Calculated properties

## AgTeO₃ in P2₁/c, no. 14
r²SCAN results
density-of-states mass of conduction electrons: 4.1 m₀
effective density of states at the conduction band edge at room temperature: 2.1e+20 per cm³
splitting between the lowest and second-lowest conduction bands: 0.00 eV
m_h: 5.5 m₀
density of states effective mass of holes: 9.3 m₀
effective DOS N_v (T = 300 K): 7.1e+20 per cm³

## HgPbS₂ in R3̄m, no. 166
r²SCAN+rVV10 results
in-plane (ab) hole effective mass: 1.1 m₀
m*_h,∥c: 0.60 m₀